First-principles data

| crystal | symmetry | system | theory | remark | result | experiment |
|---|---|---|---|---|---|---|
| Si2PN3 | P21, no. 4 | - | M11-L | - | photon energy at which the absorption coefficient reaches 10 μm⁻¹ 3.221 eV; optical reflectivity at a wavelength of 589 nm 21.55 %; real part of the complex refractive index at 589 nm 2.733; imaginary refractive index (589 nm) 0.000; real part of the complex refractive index at 193 nm 2.681; imaginary refractive index (193 nm) 1.617 | - |
| CaGe3Te4 | Pm, no. 6 | - | DFT-HSE06 | - | photon energy at which the absorption coefficient reaches 10 μm⁻¹ 1.290 eV; optical reflectivity at a wavelength of 589 nm 53.69 %; real part of the complex refractive index at 589 nm 4.194; imaginary refractive index (589 nm) 3.041; real part of the complex refractive index at 193 nm 1.311; imaginary refractive index (193 nm) 2.140 | - |
| downeyite (SeO2) | - | uniaxial [100] strain of -3.6% | HSE06+D3(BJ) | - | photon energy at which the absorption coefficient reaches 10 μm⁻¹ 5.419 eV; optical reflectivity at a wavelength of 589 nm 11.50 %; real part of the complex refractive index at 589 nm 2.026; imaginary refractive index (589 nm) 0.000; real part of the complex refractive index at 193 nm 2.762; imaginary refractive index (193 nm) 1.158 | unstrained SeO2 (P42/mbc): refractive index = 1.76 (at 589 nm) |
| Hf2N2Se | P63/mmc, no. 194 | - | DFT-r2SCAN | - | photon energy at which the absorption coefficient reaches 10 μm⁻¹ 3.101 eV; optical reflectivity at a wavelength of 589 nm 27.05 %; real part of the complex refractive index at 589 nm 3.167; imaginary refractive index (589 nm) 0.001; real part of the complex refractive index at 193 nm 2.592; imaginary refractive index (193 nm) 2.039 | - |
| CuAu-ordered InCuS2 | P-4m2, no. 115 | ε_biax = +1.6% in the (001) plane, all other strains zero | DFT-r2SCAN | - | photon energy at which the absorption coefficient reaches 10 μm⁻¹ 1.796 eV; optical reflectivity at a wavelength of 589 nm 24.55 %; real part of the complex refractive index at 589 nm 2.745; imaginary refractive index (589 nm) 0.727; real part of the complex refractive index at 193 nm 1.980; imaginary refractive index (193 nm) 1.775 | unstrained InCuS2 (chalcopyrite, I-42d): refractive index = 2.6 |
| KCsO8BrCl | R3m, no. 160 | - | DFT-PBEsol | - | photon energy at which the absorption coefficient reaches 10 μm⁻¹ 4.906 eV; optical reflectivity at a wavelength of 589 nm 7.282 %; real part of the complex refractive index at 589 nm 1.739; imaginary refractive index (589 nm) 0.000; real part of the complex refractive index at 193 nm 2.160; imaginary refractive index (193 nm) 0.098 | - |
| InSO3H | P-1, no. 2 | in the InSeO3H lattice | DFT-r2SCAN | - | photon energy at which the absorption coefficient reaches 10 μm⁻¹ 3.833 eV; optical reflectivity at a wavelength of 589 nm 12.69 %; real part of the complex refractive index at 589 nm 2.100; imaginary refractive index (589 nm) 0.100; real part of the complex refractive index at 193 nm 2.069; imaginary refractive index (193 nm) 0.905 | - |
| AgGaKFrCl6 | F-43m, no. 216 | in the FrKScAgCl6 lattice | RS-DDH | - | photon energy at which the absorption coefficient reaches 10 μm⁻¹ 5.102 eV; optical reflectivity at a wavelength of 589 nm 7.744 %; real part of the complex refractive index at 589 nm 1.771; imaginary refractive index (589 nm) 0.000; real part of the complex refractive index at 193 nm 1.809; imaginary refractive index (193 nm) 0.221 | - |
| ZrNaPO5 | C2/c, no. 15 | ε_biax = +3.6% in the (001) plane, all other strains zero | DFT-PBEsol | - | photon energy at which the absorption coefficient reaches 10 μm⁻¹ 4.527 eV; optical reflectivity at a wavelength of 589 nm 9.850 %; real part of the complex refractive index at 589 nm 1.915; imaginary refractive index (589 nm) 0.000; real part of the complex refractive index at 193 nm 1.721; imaginary refractive index (193 nm) 0.662 | - |
| Be3Pb3S2Se4 | Cm, no. 8 | uniaxial [010] strain of -1.5% | DFT-HSE06 | - | photon energy at which the absorption coefficient reaches 10 μm⁻¹ 2.432 eV; real part of the complex refractive index at 193 nm 2.030; imaginary refractive index (193 nm) 2.014 | - |
| Sn4HfS4Se6 | P3m1, no. 156 | - | optPBE-vdW | - | photon energy at which the absorption coefficient reaches 10 μm⁻¹ 1.733 eV; optical reflectivity at a wavelength of 589 nm 36.10 %; real part of the complex refractive index at 589 nm 3.779; imaginary refractive index (589 nm) 0.904; real part of the complex refractive index at 193 nm 1.407; imaginary refractive index (193 nm) 2.387 | - |
| HgMg5S4Se2 | P3m1, no. 156 | ε_biax = -4.5% in the (11-20) plane, all other strains zero | DFT-PBEsol | - | photon energy at which the absorption coefficient reaches 10 μm⁻¹ 3.405 eV; optical reflectivity at a wavelength of 589 nm 17.85 %; real part of the complex refractive index at 589 nm 2.456; imaginary refractive index (589 nm) 0.125; real part of the complex refractive index at 193 nm 2.368; imaginary refractive index (193 nm) 1.864 | - |
| Ti2SiGeO8 | I-4m2 | - | DFT-r2SCAN | - | photon energy at which the absorption coefficient reaches 10 μm⁻¹ 3.491 eV; optical reflectivity at a wavelength of 589 nm 17.82 %; real part of the complex refractive index at 589 nm 2.461; imaginary refractive index (589 nm) 0.000; real part of the complex refractive index at 193 nm 1.786; imaginary refractive index (193 nm) 1.438 | - |
| antiperovskite Sr3GeO | Pnma, no. 62 | P = 6 GPa | DFT-HSE06 | doubtful: the k-mesh, or the interpolation on it, may be too coarse | photon energy at which the absorption coefficient reaches 10 μm⁻¹ 1.080 eV; optical reflectivity at a wavelength of 589 nm 33.42 %; real part of the complex refractive index at 589 nm 3.432; imaginary refractive index (589 nm) 0.989 | - |
| AgH4WNSe4 | I-4 | - | mBJ | - | photon energy at which the absorption coefficient reaches 10 μm⁻¹ 1.857 eV; optical reflectivity at a wavelength of 589 nm 32.45 %; real part of the complex refractive index at 589 nm 2.970; imaginary refractive index (589 nm) 1.351; real part of the complex refractive index at 193 nm 1.697; imaginary refractive index (193 nm) 1.096 | - |
| post-perovskite MgGeO3 | - | +2% (100) biaxial strain | DFT-r2SCAN | - | photon energy at which the absorption coefficient reaches 10 μm⁻¹ 5.007 eV; optical reflectivity at a wavelength of 589 nm 10.18 %; real part of the complex refractive index at 589 nm 1.937; imaginary refractive index (589 nm) 0.000; real part of the complex refractive index at 193 nm 2.192; imaginary refractive index (193 nm) 0.352 | unstrained MgGeO3 (phase not stated): refractive index = 1.741 (at 589 nm, least principal value) |
| BaCu2Se2 | Pnma | +1.5% biaxial strain in the (001) plane | DFT-PBEsol | - | photon energy at which the absorption coefficient reaches 10 μm⁻¹ 1.762 eV; optical reflectivity at a wavelength of 589 nm 36.23 %; real part of the complex refractive index at 589 nm 3.855; imaginary refractive index (589 nm) 0.780; real part of the complex refractive index at 193 nm 2.033; imaginary refractive index (193 nm) 2.176 | - |
| 4H-SnS2 | P63mc, no. 186 | uniaxial [11-20] strain of +2% | mTASK | - | photon energy at which the absorption coefficient reaches 10 μm⁻¹ 3.897 eV; optical reflectivity at a wavelength of 589 nm 18.02 %; real part of the complex refractive index at 589 nm 2.475; imaginary refractive index (589 nm) 0.000; real part of the complex refractive index at 193 nm 2.693; imaginary refractive index (193 nm) 0.897 | unstrained SnS2 (P-3m1): refractive index = 2.16 (at 589 nm, least principal value) |
| PbGe2Si5 | Pmm2 | at 6 GPa | TASK | doubtful: so small a gap may close between the k-points | photon energy at which the absorption coefficient reaches 10 μm⁻¹ 2.444 eV; optical reflectivity at a wavelength of 589 nm 36.51 %; real part of the complex refractive index at 589 nm 4.041; imaginary refractive index (589 nm) 0.220; real part of the complex refractive index at 193 nm 1.416; imaginary refractive index (193 nm) 2.882 | - |
| PbMgP2 | I-42d, no. 122 | uniaxial [001] strain of +2.4% | DFT-PBEsol | - | photon energy at which the absorption coefficient reaches 10 μm⁻¹ 1.252 eV; optical reflectivity at a wavelength of 589 nm 35.84 %; real part of the complex refractive index at 589 nm 3.291; imaginary refractive index (589 nm) 1.451; real part of the complex refractive index at 193 nm 1.342; imaginary refractive index (193 nm) 2.346 | - |
| Pb4CdSeTe4 | I4/mmm | - | DFT-r2SCAN | - | photon energy at which the absorption coefficient reaches 10 μm⁻¹ 1.506 eV; optical reflectivity at a wavelength of 589 nm 59.16 %; real part of the complex refractive index at 589 nm 5.809; imaginary refractive index (589 nm) 3.246; real part of the complex refractive index at 193 nm 1.284; imaginary refractive index (193 nm) 1.339 | - |
| Pt2Hf2S3Se5 | Pm, no. 6 | - | rev-vdW-DF2 | - | photon energy at which the absorption coefficient reaches 10 μm⁻¹ 1.393 eV; optical reflectivity at a wavelength of 589 nm 55.29 %; real part of the complex refractive index at 589 nm 4.297; imaginary refractive index (589 nm) 3.222; real part of the complex refractive index at 193 nm 2.257; imaginary refractive index (193 nm) 2.088 | - |
| V2SnO6 | C2/c, no. 15 | - | DFT-PBEsol | - | photon energy at which the absorption coefficient reaches 10 μm⁻¹ 0.928 eV; optical reflectivity at a wavelength of 589 nm 27.62 %; real part of the complex refractive index at 589 nm 2.861; imaginary refractive index (589 nm) 0.951; real part of the complex refractive index at 193 nm 2.038; imaginary refractive index (193 nm) 1.604 | - |
| YbTlF3 | Pm-3m, no. 221 | - | DSH | - | photon energy at which the absorption coefficient reaches 10 μm⁻¹ 7.396 eV; optical reflectivity at a wavelength of 589 nm 5.774 %; real part of the complex refractive index at 589 nm 1.633; imaginary refractive index (589 nm) 0.000; real part of the complex refractive index at 193 nm 1.878; imaginary refractive index (193 nm) 0.000 | - |
| InAl2GaAs2Sb2 | Cm | - | B3LYP | - | photon energy at which the absorption coefficient reaches 10 μm⁻¹ 2.698 eV; optical reflectivity at a wavelength of 589 nm 31.38 %; real part of the complex refractive index at 589 nm 3.539; imaginary refractive index (589 nm) 0.161; real part of the complex refractive index at 193 nm 1.389; imaginary refractive index (193 nm) 2.833 | - |
| ZrCaO3 | P4/mbm, no. 127 | - | N12-SX | - | photon energy at which the absorption coefficient reaches 10 μm⁻¹ 6.012 eV; optical reflectivity at a wavelength of 589 nm 10.92 %; real part of the complex refractive index at 589 nm 1.987; imaginary refractive index (589 nm) 0.000; real part of the complex refractive index at 193 nm 2.700; imaginary refractive index (193 nm) 0.410 | ZrCaO3 (orthorhombic perovskite, Pnma): refractive index = 2.06 (at 589 nm, greatest principal value) |
| Sr2SH2 | P-3m1, no. 164 | +2.25% [1-100]/[0001] shear strain | DFT-HSE06 | - | photon energy at which the absorption coefficient reaches 10 μm⁻¹ 4.289 eV; optical reflectivity at a wavelength of 589 nm 10.94 %; real part of the complex refractive index at 589 nm 1.988; imaginary refractive index (589 nm) 0.000; real part of the complex refractive index at 193 nm 2.407; imaginary refractive index (193 nm) 0.899 | - |
| B20 RuGe | P213, no. 198 | - | DFT-PBEsol | - | photon energy at which the absorption coefficient reaches 10 μm⁻¹ 0.314 eV; optical reflectivity at a wavelength of 589 nm 53.16 %; real part of the complex refractive index at 589 nm 4.323; imaginary refractive index (589 nm) 2.930; real part of the complex refractive index at 193 nm 2.385; imaginary refractive index (193 nm) 2.898 | - |
| wurtzite GaAs | P63mc | +5.4% shear strain between [0001] and [1-100] | DFT-HSE06 | - | photon energy at which the absorption coefficient reaches 10 μm⁻¹ 2.768 eV; optical reflectivity at a wavelength of 589 nm 30.39 %; real part of the complex refractive index at 589 nm 3.450; imaginary refractive index (589 nm) 0.150; real part of the complex refractive index at 193 nm 1.911; imaginary refractive index (193 nm) 2.896 | unstrained GaAs (cubic -43m, F-43m): refractive index = 3.6 |
| In2CaF4 | I4/mmm | - | rev-vdW-DF2 | - | photon energy at which the absorption coefficient reaches 10 μm⁻¹ 2.347 eV; optical reflectivity at a wavelength of 589 nm 27.65 %; real part of the complex refractive index at 589 nm 3.218; imaginary refractive index (589 nm) 0.004; real part of the complex refractive index at 193 nm 0.979; imaginary refractive index (193 nm) 0.801 | - |
| orthorhombic GeS | - | +1.8% [010]/[001] shear strain | DFT (LDA) | - | photon energy at which the absorption coefficient reaches 10 μm⁻¹ 1.830 eV; optical reflectivity at a wavelength of 589 nm 44.13 %; real part of the complex refractive index at 589 nm 4.660; real part of the complex refractive index at 193 nm 1.234; imaginary refractive index (193 nm) 2.466 | unstrained GeS (Pnma): refractive index = 3.48 (at 589 nm) |
| PtTiZrHfS8 | P2/m, no. 10 | - | SOGGA11 | - | photon energy at which the absorption coefficient reaches 10 μm⁻¹ 1.382 eV; optical reflectivity at a wavelength of 589 nm 44.16 %; real part of the complex refractive index at 589 nm 3.445; imaginary refractive index (589 nm) 2.218; real part of the complex refractive index at 193 nm 1.786; imaginary refractive index (193 nm) 1.630 | - |